compound	space group	case	functional	remark	result	expt.
HfZrTa4Nb6N12	Cm	-	rev-vdW-DF2	-	N(E) within ~0.4 eV of EF 0.272 states/eV per atom	-
ZnO	-	(10-10) facet, thickness t = 5.7 Å	GGA-PBE	-	surface energy 0.77 J/m2	-
TlInP₂	Cm	-2% biaxial epitaxial strain on (11-20), i.e. {110} referred to the cubic parent cell	r2SCAN meta-GGA	doubtful: the k-points may have missed a band edge, or a crossing of bands	calculated E_gap (HOMO-LUMO) 0.041 eV	-
CuInTe₂	P-4m2	two-dimensional crystal, layer count 5	r2SCAN+D3(BJ)	-	electron affinity (EA) 4.13 eV	-
Rb₂AgInBr₃Cl₃	Fmm2	-	GGA-PBE	-	calculated energy band gap 0.44 eV	-
orthorhombic PtSi	-	(001) facet, thickness t = 9.0 Å	r2SCAN meta-GGA	-	N(E) within ~0.2 eV of EF 0.364 states/eV per atom	-
Ca₃Hg₃As₂P	P-62m	-	GGA-PBEsol	-	ΔEf -0.65 eV per atom	-
chalcopyrite ZnSnP₂	I-42d	(110) facet, thickness t = 8.0 Å	GLLB-SC	-	calculated direct band gap 1.857 eV	bulk ZnSnP2 (chalcopyrite, I-42d): band gap = 1.6 eV (direct, approximate value)